First-principles data

* baddeleyite (zirconia), complex of a nitrogen atom occupying an oxygen lattice site and a magnesium atom occupying a zirconium lattice site: HSE complex binding energy for EF = Ev + Eg/2 (positive means attraction) -0.61 eV, complex binding energy for n-type limit, EF = Ec (positive means attraction) -0.61 eV, complex binding energy for neutral defects (positive means attraction) 2.72 eV
* HfZrO4 (P-1), neutral O vacancy, site 2i at 0.05 0.76 0.98, O-rich: r²SCAN unrelaxed defect formation energy 6.70 eV, variation of the total magnetic moment 0.0 μB
* Y2OS2 (P21/c, #14), O/S site exchange, charge: 0: r²SCAN defect formation energy E_form of a closely spaced antisite pair 2.37 eV
* monoclinic HfO2 (P21/c), S on O's site next to Y on Hf's site: r²SCAN (remark: a level of S_O–Y_Hf may be missing) transition level ε(+3/+1) measured from the VBM 0.91 eV, transition level ε(+1/-1) measured from the VBM 1.47 eV
* Mn3B4 (Immm, #71), neutral manganese monovacancy, site 2a at 0 0 0, Mn-rich: r²SCAN unrelaxed defect formation energy 2.29 eV, variation of the total magnetic moment -3.7 μB
* K5AgO2S (P4/mmm, #123), fluorine atom occupying an oxygen lattice site, in the growth that favours it most: r²SCAN+rVV10 with HSE06 band edges defect formation energy at the valence band maximum (q = +1) 0.06 eV, defect formation energy at the valence band maximum (q = 0) 2.12 eV, defect formation energy at the valence band maximum (q = -1) 4.67 eV
* Rb3Er(PO4)2 (10-10) surface (P-3m1, #164), terminated by Rb (out of RbPO), with O, PO (out of RbPO) and 2 O beneath, from the bulk band edges: HSE (remark: 4f levels left out) VBM depth below vacuum 5.72 eV
* Zn3BeSe4 (P-43m), (100) surface, ending in half a plane of Zn over 2 Se: r²SCAN surface energy σ 0.66 J/m^2
* BaSr2MgSi2O8 (P-3m1), O vacancy, site 6i at 0.18 0.82 0.68, in the growth that favours it most: r²SCAN with HSE06 band edges (remark: further charges may be stable) formation energy (EF = Eg/2) 1.18 eV
* SnS2 (Fd-3m), (210) surface, ending in 0.5 S (out of SnS2) over SnS1.5 (out of SnS2) and SnS2, from the bulk band edges: HSE VBM depth below vacuum 6.87 eV; vs lab value: SnS2 (P-3m1): ionisation energy 6.44 eV (single crystal, 300 K, slight surface contamination, possible band bending, XPS)
* Y2Pd2Cu15 (R-3m, #166), neutral yttrium monovacancy, Y-rich: r²SCAN ΔEf 3.90 eV
* Ba2SrWO6 (01-12) surface (R-3, #148), O-terminated, with 2 Ba beneath, from the bulk band edges: HSE VBM depth below vacuum 5.07 eV
* La3Cu3Sb4 (I-43d, #220), carbon atom occupying an antimony lattice site: r²SCAN with HSE06 band edges transition level ε(0/-1) measured from the VBM 0.05 eV, transition level ε(0/-1) measured down from the CBM 0.48 eV
* TlAcI (P-3m1, #164): r²SCAN+rVV10 electron affinity of an isolated layer 3.37 eV, out-of-plane distance between a layer's outermost nuclei 8.62 Å, relaxation strain of the exfoliated layer 0.0 %, bulk interlayer spacing 11.82 Å, nearest atom-pair distance across the interlayer gap 4.26 Å
* high-temperature germanium disulfide, fluorine atom occupying a sulfur lattice site, site 4e at 0.22 0.04 0.38: r²SCAN+rVV10 with HSE06 band edges (remark: further charges may be stable) zero-phonon energy for hole capture at a centre of charge -1 1.91 eV, reorganisation energy λ for hole capture by a centre of charge -1 0.69 eV, average phonon energy ⟨ħω⟩ for hole trapping at a defect of charge -1 29 meV, lower bound on the Huang–Rhys factor S for hole capture in charge state -1 23.4, crossing-point barrier for nonradiative multiphonon hole capture by the center in charge state -1 0.54 eV, peak emission energy Eem for hole capture at charge -1 (if radiative) 1.22 eV
* Cu2HgSnS4 (I-42m), Li on Hg's site: HSE transition level ε(0/-1) measured from the VBM 0.03 eV, transition level ε(0/-1) measured down from the CBM 0.66 eV